Task: estimate the r2SCAN+rVV10 result for HfI4 adsorbed on bare θ-TaN(0001), ending in Ta (coverage 1.12 per nm², intact) (remark: partly dissociated, with a bond stretched by over 18%; the surface is metastable, as it has a lower form).
Answer: shortest bond from adsorbate I to surface Ta 2.80 Å, shortest bond from adsorbate Hf to surface Ta 2.77 Å and largest change in Hf-I bond length on adsorption 0.551 Å